Computed values

[the study of a defect (r2SCAN+rVV10, against HSE06's band edges)] orthorhombic TlSnBr3 in Cmcm, No. 63, Sn-site In (In(Sn)): ΔH_f of the defect at E_F = E_VBM + E_g/2 in its most favorable growth limit = 0.36 eV, hν_max of the emission band = 0.41 eV
[the study of a defect (r2SCAN+rVV10, against HSE06's band edges)] chalcopyrite LiAlTe2, Te-site Sb (Sb(Te)): ΔH_f of the defect at E_F = E_VBM + E_g/2 in its most favorable growth limit = 1.00 eV